Computed values

Within PBEsol on rescaled r2SCAN geometries, Hᵢ in PtAl₂ (platinum dialuminide) [#225] (most stable site, H next to 1 Pt, H taken from H2 gas) (remark: not checked against measurements) is found to have a solution energy (without zero-point energy) of 0.47 eV and a solution energy (with zero-point energy from r2SCAN) of 0.50 eV.
Al_Ge in ordered GeSe₀.₇₅S₀.₂₅ [#2] (an ordered alloy, on the 2i site with 1 S + 2 Se neighbours at a mean 2.53 Å) was studied in DD-RSH-CAM (remark: a charge may not be stable; this method missed its lab check on levels), where its zero phonon line (electron capture at charge 0) equals 0.72 eV, its relaxation energy (electron capture at charge 0) equals 0.41 eV, its mean phonon energy (electron capture at charge 0) equals 21 meV, its lower bound on the Huang Rhys factor (electron capture at charge 0) equals 19.2 and its classical barrier to nonradiative capture (electron capture at charge 0) equals 0.06 eV.
An ordered alloy with Sn on 1 of 2 Ge sites in Ge [Fd-3m] (neutral GeSn cell of symmetry F-43m, in tension along [111], other stresses relaxed) was studied in r2SCAN, where its distance between the Ge-Sn neighbours that the load stretches most (at 12.5% tensile strain) equals 2.897 Å, its distance between the Ge-Sn neighbours that the load stretches most (at 15% tensile strain) equals 2.963 Å, its distance between the Ge-Sn neighbours that the load stretches most (at 17.5% tensile strain) equals 3.031 Å, its distance between the Ge-Sn neighbours that the load stretches most (at 20% tensile strain) equals 3.106 Å and its distance between the Ge-Sn neighbours that the load stretches most (at 22.5% tensile strain) equals 3.184 Å.
Cu on Al's site in alpha-Al2O3 [R-3c] (charge -2, Cu relaxed off the site, no free-carrier scattering, 1e20 defects/cm³) was studied in PBEsol (partly with r2SCAN force constants) + T-matrix and Boltzmann transport (remark: the same calculation in r2SCAN missed its lab check on dopants that give free carriers; the defect's scattering is probably a little low; may not be converged in the phonon mesh), where its lattice thermal conductivity at 300 K (perpendicular to c) equals 26.1 W/(m K) and its lattice thermal conductivity at 300 K (along c) equals 26.5 W/(m K).
Within ωB97X-D3(BJ), TiCl₄ + SiH₂Cl₂ → TiHCl₃ + SiHCl₃ (gas-phase ligand exchange) is found to have a reaction entropy at 298 K and 1 bar of 11.8 J/(mol K) and a zero-point contribution to the reaction enthalpy of -3.9 kJ/mol.
Within r2SCAN ΔSCF on r2SCAN+rVV10 geometries, a Cl atom (bonded to Mo, and to Al of the surface) of intact adsorbed MoO2Cl2 on bare AlN(10-10) (coverage 1.08 per nm²) (remark: its lab check passed, but had no case like this; partly dissociated, with a bond stretched by over 18%; at best metastable, as a reacted form is lower) is found to have a core-level Cl 2p3/2 binding energy (from the vacuum level of the adsorbate-free surface, calibrated to one measured line) of 204.20 eV.
Within harmonic transition-state theory on optB88-vdW//rev-vdW-DF2, dissociation of adsorbed AlFI₂ into AlFI* and I* on Al-terminated Al₃Ti(110) (remark: the same calculation in rev-vdW-DF2 missed its lab check on barriers) is found to have a log10 of the forward rate constant in s⁻¹ (200 °C) of 10.5, a log10 of the forward rate constant in s⁻¹ (300 °C) of 10.8, a log10 of the forward rate constant in s⁻¹ (400 °C) of 11.1, a log10 of the backward rate constant in s⁻¹ (300 °C, per site at unit coverages) of 12.1 and a log10 of the reaction probability per collision from the gas (300 °C) of 0.0.
Within TASK on r2SCAN geometries, SnO₂ (space group P42/mnm) with 3.12% of the Sn atoms replaced by Mo (8.6×10²⁰ cm⁻³) (periodic array of neutral dopants, at the undoped r2SCAN lattice, no spin-orbit coupling) (remark: not checked against measurements) is found to have a band velocity relative to the undoped band's (corrected for the array's band folding, conduction band, at the level that one electron per dopant would reach) of 0.97, a spectral weight kept by the unfolded band (conduction band, at the level that one electron per dopant would reach) of 96 %, a share of the band on Mo (conduction band, at the level that one electron per dopant would reach) of 0.6 % and a share of the band on the replaced atom before doping (conduction band, at the level that one electron per dopant would reach) of 1.7 %.